First-principles data

Within DFT-HSE06, Ga2GeSiSe2 [R-3m] is found to have a calculated least direct gap of 1.21 eV and a calculated band gap with spin-orbit coupling of 1.10 eV. Cd2ZnO3 [Imm2] was studied in DFT-HSE06, where its calculated least direct gap equals 1.27 eV, its density equals 6.37 g/cm³ and its energy above competing phases equals 40 meV/atom. Within HSE06+D3, Li$_{3}$(CO$_{3}$)(OH) [P$\bar{1}$] is found to have a calculated least direct gap of 7.46 eV and a density of 2.11 g/cm³. Within DFT-HSE06, Cs1 Rb1 Te4 Tl2 [I422] is found to have a calculated least direct gap of 1.36 eV and a calculated band gap with spin-orbit coupling of 0.60 eV. Within DFT-HSE06, K1 P2 Si1 Sn1 [C2/m] is found to have a calculated least direct gap of 1.85 eV. K3AuO2 [P41212] was studied in DFT-HSE06, where its calculated least direct gap equals 3.54 eV and its calculated band gap with spin-orbit coupling equals 3.45 eV. Within DFT-HSE06, chalcopyrite copper indium diselenide [I$\bar{4}$2d] is found to have a calculated least direct gap of 0.75 eV and a calculated band gap with spin-orbit coupling of 0.67 eV. Experiment gives CuInSe2 (I-42d) a band gap of 1.04 eV (chalcopyrite, 300 K) and a band gap of 1.02 eV (chalcopyrite, 300 K). HfZr2Cl6 [Cm] was studied in DFT-HSE06, where its calculated least direct gap equals 1.85 eV. silicon carbide [C2/c] was studied in DFT-HSE06, where its calculated least direct gap equals 3.25 eV and its density equals 3.19 g/cm³. Experiment gives SiC (3C, F-43m) a smallest direct gap of 6.0 eV (298 K). Experiment gives SiC (phase not stated) a density of 3.2 g/cm³ (fibre). HgB4O7 [Pmn21] was studied in DFT-HSE06, where its calculated least direct gap equals 3.70 eV and its calculated band gap with spin-orbit coupling equals 3.53 eV. Ag1 O6 Re1 Sr2 [P2$_{1}$/c] was studied in DFT-HSE06, where its calculated least direct gap equals 2.45 eV and its calculated band gap with spin-orbit coupling equals 2.33 eV. Al1 As2 Cs2 Li1 [Ibam] was studied in DFT-HSE06, where its calculated least direct gap equals 2.26 eV. O22 Ta7 Y3 [P321] was studied in DFT-HSE06, where its calculated least direct gap equals 4.47 eV, its density equals 7.49 g/cm³ and its energy above competing phases equals 14 meV/atom. Ca2DyTaO6 [P21/c] was studied in DFT-HSE06 (remark: 4f levels left out), where its calculated least direct gap equals 5.71 eV. Within DFT-HSE06, Al3 B1 C1 [P6$_{3}$/mmc] is found to have a calculated least direct gap of 2.34 eV. Within DFT-HSE06, RaBa12O6(O2)7 [I4/mmm] is found to have a calculated least direct gap of 3.24 eV and a calculated band gap with spin-orbit coupling of 2.85 eV.